First-principles data

At the r2SCAN+rVV10 level, the band of the Si-O stretch of OH bonded to Si (mixed with the bend of OH bonded to Si; motion of the slab's own bonds; 5 modes per cell) at the reacting site after the step Hf-O-H* + AlMe3 → Hf-O-AlMe2* + CH4 (earlier: HfCl4 binds at O-H and loses Cl as HCl, then H2O replaces the grafted group's Cl with OH, releasing HCl (three times)) on OH-terminated α-cristobalite SiO₂(101) with 4.9 single Si-OH groups per nm² (1.6 nm² cell) (remark: the product may have lower forms) shows a mean length of the stretching bonds of 1.616 Å, a Cartesian force constant between the bond's two atoms (along the bond) of 28.2 eV/Å² and a share of the named motion in the band of 57 %.